Within WC, wurtzite BeO is found to have a harmonic average of the effective mass of holes over crystal directions of 0.897 m₀.